Computed values

| Compound | Symmetry | Case | expt. | Method | Remark | Result |
|---|---|---|---|---|---|---|
| tetragonal Cu₃Sn₂Sb | P4/mmm, no. 123 | - | - | OFR2 | - | volume 18 Å³ per atom |
| cubic MnCuCoAl | F4̄3m, no. 216 | - | - | DFT-r2SCAN | - | density ρ 6.803 g/cm3; mean NN distance 2.530 Å; lattice constant a 5.844 Å; average Cu-site bond length (8 nearest neighbors) 2.530 Å |
| YPd5Te | P4/mmm | - | - | BEEF-vdW | - | computed band gap Eg 0.0 eV |
| rhombohedral YOI (yttrium oxyiodide) | R3̄m, no. 166 | -2.4% (0001) biaxial strain | - | rev-vdW-DF2 | - | hole effective mass (harmonic mean over directions) 0.602 m₀; total energy per atom referenced to zero strain 13.24 meV per atom; mean biaxial stress (tension positive) -3.908 GPa |
| monoclinic ordered Ba₀.₂₅Sr₀.₂₅Ca₀.₅ZnGe | C2/m, no. 12 | - | - | DFT-r2SCAN | - | volume 24 Å³ per atom |
| orthorhombic Nb₅Ir₇ | Pmm2, no. 25 | [010] axis strained uniaxially by -1.2% | - | DFT-r2SCAN | - | volume 16 Å³ per atom |
| orthorhombic ordered NbW₀.₅Mo₀.₅Se₄ | Pmm2, no. 25 | - | - | DFT (LDA) | - | DOS within ~0.4 eV of EF 0.424 states/eV per atom |
| monoclinic C₇H₅F₂NO | P2₁, no. 4 | at a pressure of 4 GPa | - | r2SCAN+D3(BJ) | without LO-TO splitting | highest Γ-point phonon frequency 3307 cm⁻¹ |
| tetragonal Fe₆CoMn₂Ni₃ | P4mm, no. 99 | - | - | PET-OMat-S (machine-learned potential) | without LO-TO splitting | highest Γ-point phonon frequency 288 cm⁻¹ |
| h-BN | P63/mmc | +1% uniaxial strain along [1-100] | unstrained BN (hexagonal (h-BN), P63/mmc): density = 2.18 g/cm³; unstrained BN (hexagonal, graphite-like (B12), P63/mmc): a = 2.51, c = 6.69 Å | r2SCAN+rVV10 | - | lattice constant a 2.519 Å; unit cell dimension c 6.536 Å; density ρ 2.309 g/cm3; mean NN distance 1.447 Å; shortest N nearest-neighbour distance 1.447 Å; maximum distance from N to its first-shell neighbors 1.455 Å |
| monoclinic AuAsSe | P2₁/m, no. 11 | at a pressure of 6 GPa | - | DFT-r2SCAN | - | computed band gap Eg 0.0 eV |
| orthorhombic MgIr₂Si₂ | Pmmn, no. 59 | - | - | r2SCAN+rVV10+SOC | - | formation enthalpy -0.5 eV/atom |
| tetragonal NbOF₂ | P4/mmm, no. 123 | - | - | MS0 | - | formation enthalpy -2.8 eV/atom |
| Nb3B2 | P4/mbm | -1.2% biaxial strain in the (001) plane | - | MACE-MPA-0 (machine-learned potential) | - | total energy per atom referenced to zero strain 6.358 meV per atom; mean biaxial stress (tension positive) -6.725 GPa |
| monoclinic BaV₂O₅ | C2/m, no. 12 | - | - | DFT-r2SCAN | - | mean first-shell distance at the V site 1.938 Å |
| rhombohedral In₂Ga₂N₃As | R3m, no. 160 | - | - | DFT-r2SCAN | - | formation enthalpy -0.2 eV/atom |